First-principles data

Calculations on CuIn3N2S2 (P-4m2) with r²SCAN yield a lattice constant a of 3.713 Å, a lattice constant c of 10.56 Å, a density of 5.706 g/cm³ and a mean distance to the nearest neighbour of 2.224 Å. With r2SCAN+D3(BJ), we obtain for TiSn2Te6 (P-31m) a density of 6.307 g/cm³, a mean distance to the nearest neighbour of 2.827 Å, a lattice constant a of 7.158 Å, a lattice constant c of 6.235 Å and a mean distance from the Te site to its 3 nearest neighbours of 2.906 Å. Calculations on In₂Al₂PSbAs₂ (Pm, No. 6) with r²SCAN yield an energy of formation of -0.42 eV/atom. Calculations on Si5C2Ge3 (R3m) (at 4 GPa) with GFN1-xTB (tight binding) yield a calculated band gap of 0.00 eV.